PBEsol on r²SCAN geometries predicts that Ga on Cu's site at the coherent twin boundary on (111) in Cu (Fm-3m) (remark: not checked against measurements) has a segregation energy at the site closest to the fault plane (negative = bound) of -0.044 eV.
RPBE on r²SCAN geometries gives Au on Rh's site at the intrinsic stacking fault on (111) in Rh (Fm-3m) (remark: not checked against measurements) a segregation energy at the site closest to the fault plane (negative = bound) of -0.030 eV.
HSE06 on r²SCAN geometries predicts that Mn on In's site at the I1 stacking fault on (0001) in InN (P63mc) (charge -1) (remark: not checked against measurements; the charge may not stay on the guest) has a dopant segregation energy at the site closest to the fault plane, taken from the side of the polar fault with the lower dopant energy, negative values meaning segregation is favored of 0.082 eV and a dopant segregation energy at the most favorable site near the fault, taken from the side of the polar fault with the lower dopant energy, negative values meaning segregation is favored of -0.008 eV.
r²SCAN (VASP) predicts that substitutional S on the Al site at the (111) intrinsic stacking fault in cubic Al (Fm-3m, cubic) (remark: not checked against measurements; a lower structure may be missing) has a segregation energy at the site closest to the fault plane (negative = bound) of -0.339 eV.